Q: What does rVV10 give for C$_{4}$H$_{3}$N$_{3}$ (Pc, #7) (remark: doubtful)?
A: The mean electron mass is 3.20 electron masses.

Task: estimate the TASK result for WMoAs2Br2 (P3m1).
Answer: mean electron mass 0.58 electron masses

Task: estimate the r²SCAN result for wolframite-type indium vanadate (+2.4% (001) biaxial strain, out-of-plane dimension fixed).
Answer: mean electron mass 2.13 electron masses

Q: What does PBEsol give for gray selenium (+3% shear, axes [11$\bar{2}$0] and [0001])?
A: The mean electron mass is 0.29 electron masses.

Task: estimate the LDA result for Ba$_{2}$GaNbO$_{6}$ (P4/mmm, #123) ([100] axis strained uniaxially by -2.4%) (remark: doubtful).
Answer: mean electron mass 0.40 electron masses

Task: estimate the PBEsol result for K$_{2}$MgPbI$_{6}$ (Fm$\bar{3}$m, #225).
Answer: mean electron mass 0.25 electron masses

Q: What does optB88-vdW give for β-beryllium nitride ((0001) biaxial strain, ε = -1.5%)?
A: The mean electron mass is 0.36 electron masses.

Task: estimate the HSE06 result for Li$_{4}$IrO$_{4}$ (I4/m, #87) (remark: not the ground state; doubtful).
Answer: mean electron mass 3.65 electron masses

Task: estimate the r2SCAN+D3(BJ) result for C$_{16}$H$_{22}$Br$_{6}$F$_{2}$As$_{2}$Sn (P$\bar{1}$, #2).
Answer: mean electron mass 1.81 electron masses

Task: estimate the r²SCAN result for Pb7SSe4Te2 (R-3m) (+1.6% uniaxial strain along [11-20]) (remark: doubtful).
Answer: mean electron mass 0.15 electron masses

Task: estimate the LDA result for cubic cesium lead bromide.
Answer: mean electron mass 0.19 electron masses

Q: What does PBEsol+D3(BJ) give for B2 barium sulfide?
A: The mean electron mass is 0.30 electron masses.

Task: estimate the mBJ result for Cs2PtI6 (Fm-3m) (+1.5% biaxial strain in the (111) plane).
Answer: mean electron mass 0.58 electron masses

Q: What does SCAN give for GaAl$_{2}$B$_{2}$As$_{5}$ (R3m, #160)?
A: The mean electron mass is 0.13 electron masses.

Q: What does HSE06+D3 give for C$_{8}$H$_{6}$O$_{4}$S$_{2}$W (P$\bar{1}$, #2) (at 2 gigapascals)?
A: The mean electron mass is 2.76 electron masses.

Q: What does PBEsol+D3(BJ) give for hydrogen bromide phase III (Cmc2$_{1}$, #36) ((001) biaxial strain, ε = +2.4%)?
A: The mean electron mass is 0.37 electron masses.